Calculated properties

Compound & Symmetry & Functional & Bulk modulus [GPa] \\
\hline
rhombohedral Co4Fe3Si & R-3m & r2SCAN & 207 \\
orthorhombic Zn4Cu4Ca3 & Immm & r2SCAN & 63 \\
TlMn2Cl6 & P-31m & r²SCAN+U+rVV10 & 30 \\
LaInS3 & Pnma & r2SCAN & 80 \\
antifluorite K2O & Fm-3m & r2SCAN & 32 \\
cubic NiY4S3 & Pm-3m & r2SCAN & 91 \\
marcasite-type OsTe2 & - & r2SCAN & 130 \\
triclinic Ga2SiO5 & P-1 & r2SCAN & 171 \\
monoclinic Nb4C3 & C2/m & r2SCAN & 248 \\
trigonal KAsTeO6 & P312 & r2SCAN & 66 \\
monoclinic Tl3BS3 & P21/m & r2SCAN & 17 \\
monoclinic V3Y2O9 & P21 & r²SCAN+U & 162 \\
orthorhombic Tl2Li2GeTe4 & Ibam & r²SCAN+rVV10 & 20 \\
orthorhombic Pd3BaGe & Imma & r2SCAN & 86 \\
tetragonal CaNa2P4O12 & P4/nbm & r2SCAN & 69 \\
orthorhombic GaV3N & Cmcm & r2SCAN & 155 \\